Computed values

formula  space group  case  functional  remark  net spin magnetization integrated over the cell [μB]  highest spin moment of any atom [μB]
cubic Ge3N4  I-43d, #220  C-on-N substitution, 3.12% C  r²SCAN+D3(BJ)  -  1  0.458
trigonal TiSnS2Se2  P3m1, #156  As-on-S substitution (next to 3 Sn), 1 in 8  LDA  doubtful: the moment doesn't fit the electron count, so bands are partly filled on this k-mesh  0.592  0.085
spinel ZnGa2O4  -  neutral Ga vacancy defect, 28-atom cell  GGA-PBEsol  -  3  0.378
rhombohedral Mg2SnSiO6  R3, #146  Sb-on-Si substitution, 1 in 4  r²SCAN  -  1  0.145
hexagonal Na3Sb  P63/mmc, #194  Mg-on-Na substitution (11-fold site), 1 in 18  GGA-PBEsol  doubtful  0.297  0.012
HfSnSSe3  P3m1  Sb substituting for Se (site 1 of 3), 1 in 12  GGA-PBE  doubtful: the moment doesn't fit the electron count, so bands are partly filled on this k-mesh  0.622  0.254
tetragonal Pb2ZrTiO6  I4mm, #107  Au-on-Pb substitution, 1 in 8  GGA-PBE  -  1  0.338
Zn3SSeTe  P3m1  neutral Zn vacancy (next to 3 S and 1 Se), 36-atom cell  GGA-PBE  doubtful: the moment doesn't fit the electron count, so bands are partly filled on this k-mesh  0.686  0.084
trigonal In3GaAs2Sb2  P3m1, #156  Pb-on-Ga substitution, 1 in 4  PBE+D3(BJ)  doubtful: the moment doesn't fit the electron count, so bands are partly filled on this k-mesh  0.586  0.115
anatase-type ZrO2  -  N-on-O substitution, 1 in 20  GGA-PBEsol  -  1  0.581
2H-MoS2  P63/mmc, #194  Bi-on-Mo substitution, 1 in 8  HSEsol  doubtful: the k-mesh, or the interpolation on it, may be too coarse  1  0.263
AlInGa2O6  R3  Hg substituting for Al, 1 in 4  PBEsol+D3(BJ)  -  1  0.168
tetragonal Ba2ZrSnO6  P4/mmm, #123  In-on-Zr substitution, 1 in 4  GGA-PBE  doubtful  0.472  0.025
cubic ScN  -  neutral Sc vacancy defect, 32-atom cell  GGA-PBE  -  1.001  0.044
2H-CuInO2  P63/mmc, #194  neutral Cu vacancy defect, 32-atom cell  WC  -  1  0.129
monoclinic Li5SbO5  C2/m, #12  neutral H interstitial defect, 44-atom cell  r²SCAN  doubtful: the moment doesn't fit the electron count, so bands are partly filled on this k-mesh  0.885  0.228